rutile SnO2 [No. 136], Sc_Sn, in its lowest form at each charge by r2SCAN (remark: not checked against measurements) → relaxation volume ΔV_rel of the -1 charge state, Fermi energy at the valence band edge 2.4 Å^3, ΔV_rel (q = -1, EF = EC) -6.2 Å^3, strain derivative of the defect formation energy, dE_f/dε, for biaxial tension in the (001) plane, q = -1, EF at the VBM -44 meV/%, linear coefficient of E_f(ε) for uniaxial stress in the [100] direction, ε > 0 in tension, charge state -1, εF at the VBM -9 meV/%
amorphous In-Ga-Zn oxide (In:Ga:Zn = 3:1:2), Zn atom (bonded to 4 O; 3.52 Å from the defect) at interstitial H (charge -1; as H on metal; nearest metals Zn at 1.7 Å, In at 1.8 Å, In at 2.8 Å, In at 2.8 Å and Ga at 3.4 Å) by HSE06 on r²SCAN geometries (remark: such values missed their lab check; a learned potential made the glass; usually not the lowest form at this charge) → ⁶⁷Zn quadrupole coupling constant (C_Q) -17.9 MHz
hydroxylated monoclinic HfO2(-111), with 2.3 terminal OH and 2.3 bridging OH per nm², surface O atom (bonded to 3 Hf, and to Sn of the adsorbate; 1.3 Å below the adsorbate-free surface's top heavy atom) beside the adsorbed product of the step O-Sn(NMe2)3* + H2O → O-Sn(NMe2)2(OH)* + HNMe2 (earlier: Sn(NMe2)4 binds at O-H and loses NMe2 as HNMe2), coverage 0.76 per nm² by r²SCAN+rVV10 (remark: the product may have lower forms) → minimum bond distance r_min(O–Hf) 2.19 Å, longest O-Hf bond distance 2.28 Å, O–Sn bond length to the adsorbate 2.17 Å
zinc and zirconium co-doped AlN, hexagonal BN-like polymorph with planarity enforced, 16.7% and 16.7% of cation sites respectively, clamped to the wurtzite phase's (0001) plane at +1% biaxial strain, one quasi-random Al32Zn8Zr8N48 cell by r²SCAN+rVV10 → effective coordination of N atoms 3.5, average length of bonds to N 1.903 Å
monoclinic ZrO2, (Si_Zr–Si_Zr) defect complex, charge -1, spin 1/2, about C1 symmetry, nucleus: Zr with 7 O at 2.02 to 2.29 Å, 3.26 Å from the atom with the most spin by DD-PBE0 on HSE06 geometries (remark: not checked against measurements; this charge is never the stable one) → ⁹¹Zr nuclear quadrupole coupling constant (NQCC) 23.4 MHz
C [Fd-3m], Ge on C's site next to O on C's site, charge -1, spin 1/2, about C1 symmetry, nucleus: C with 3 C at 1.47 to 1.55 Å and 1 Ge at 2.24 Å, 2.94 Å from the atom with the most spin by DD-PBE0 on HSE06 geometries → carbon-13 contact hyperfine coupling 31.8 MHz, b(¹³C) (where A∥ = a + 2b) 5.36 MHz, Voronoi spin population of the atom 0.044 electrons
Ni(CH2CHCH2)2* → Ni(CH2CHCH2)* + CH2CHCH2* on the Ni/Si-terminated NiSi(111) surface with 7.8 preadsorbed Ni atoms/nm², 1.16 nm² cell by harmonic transition-state theory on r²SCAN+rVV10//rev-vdW-DF2 (remark: the same calculation in rev-vdW-DF2 missed its lab check on clean surfaces' barriers; the barrier may be far too high, as the path may not begin at the reactant's lowest pose; may be too fast, as any rise to the separated fragments isn't counted) → log10 of the reactive sticking coefficient at 300 °C 0.0
reaction of adsorbed Rh(acac)2 with adsorbed O to Rh(acac)* + CH3C(O)2CHC(CH3)O* on Rh(100), acac: acetylacetonate by r²SCAN+rVV10//rev-vdW-DF2 (remark: the same calculation in rev-vdW-DF2 missed its lab check; the barrier may be too low, as DFT didn't follow the whole path; DFT didn't follow the whole path) → energy barrier measured from the isolated adsorbed reactants 2.06 eV
α-cristobalite SiO2(101) surface with 4.9 single silanol groups per nm², band of the Hf-Cl stretch of Cl bonded to Hf (the higher in wavenumber of 2 such; one mode per cell) at the reacting site after the step Si-O-H* + HfCl4 → Si-O-HfCl3* + HCl (earlier: SiCl4 binds at O-H and loses Cl as HCl, then H2O replaces the grafted group's Cl with OH, releasing HCl (three times)), 1.6 nm² cell by r²SCAN+rVV10 (remark: the product may have lower forms) → mean length of the bonds involved in the stretch 2.330 Å, bond-projected interatomic force constant in Cartesian coordinates 13.8 eV/Å²
amorphous SiO2 with one OH group to six Si (modelled as Si36O75H6), one Cl2 molecule, at one cell's lowest site, centred 3.11 Å from the nearest atom of the undisturbed glass, closest contact Cl to O 2.66 Å by r²SCAN+rVV10 (remark: not checked against measurements; the glass is a bond-switching model) → E(host + dissolved gas) − E(host) − E(free gas) -0.57 eV, zero-point energy (ZPE) contribution to the energy of solution 0.03 eV
Sb_i in a-Si:H ([H] = 10 at.%), charge +1, mean over cells' lowest sites by r2SCAN (remark: this method missed its lab check; a learned potential made the glass) → distance from Sb to its nearest neighbor 2.54 Å
TS1 structure for attack of H3PO4 on Hf(OH)3-OHf(OH)3 (a molecular model of HfO2) leading to Hf–O cleavage in water, 2 further explicit waters, etchant at 1 mol/L, a path on which the metal first binds the new group; at this point: Hf-O forms by B3LYP-D4/C-PCM → Hf(central)–O(leaving) bond length 1.998 Å, magnitude of the imaginary vibrational frequency 110 cm^-1, interatomic distance r(Hf-O) for the developing bond 2.847 Å, entering group–reaction centre–leaving group angle 82 °
α-Al2O3 [No. 167], Ni_Al, net spin 2 μB at charge -1 and 1 μB at charge -2 by DD-r²SCAN (remark: such values missed their lab check) → vertical optical transition energy for electron ionization at q = -2 3.10 eV, vertical photoluminescence energy for hole capture at charge -2 7.04 eV, vertical valence-band-to-defect transition energy, initial charge -1 10.12 eV
amorphous oxide of In and Ga in the atomic ratio 1:5, In atom (bonded to 6 O; 3.34 Å from the defect) at interstitial H (charge -1; as H on metal; nearest metals Ga at 1.6 Å, In at 2.0 Å, In at 3.3 Å, Ga at 3.4 Å and Ga at 3.5 Å) by LAK on r²SCAN geometries (remark: such values missed their lab check, which had only other elements; a learned potential made the glass; usually not the lowest form at this charge) → ¹¹⁵In nuclear quadrupole coupling constant (C_Q) -136 MHz
amorphous In-Zn oxide (In:Zn = 1:2), Zn atom (bonded to 4 O; 3.57 Å from the defect) at an O vacancy holding one H (charge +1; as H on metal; the missing O was bonded to 1 In and 3 Zn; nearest metals Zn at 1.7 Å, In at 1.9 Å, Zn at 2.2 Å, Zn at 2.7 Å and In at 3.3 Å) by r2SCAN (remark: such values missed their lab check; a learned potential made the glass) → ⁶⁷Zn quadrupole coupling constant (C_Q) -18.4 MHz, quadrupolar asymmetry parameter ηQ 0.05
amorphous Ga-Zn oxide (Ga:Zn = 2:1), O atom (bonded to 2 Ga and 1 Zn; 3.83 Å from the defect) at an O vacancy holding one H (charge +1; as H on metal; the missing O was bonded to 3 Ga; nearest metals Ga at 1.8 Å, Ga at 1.9 Å, Ga at 2.8 Å, Ga at 3.5 Å and Ga at 3.7 Å) by HSE06 on r²SCAN geometries (remark: such values missed their lab check; a learned potential made the glass; includes a lasting rearrangement of the glass) → oxygen-17 quadrupolar coupling C_Q 5.57 MHz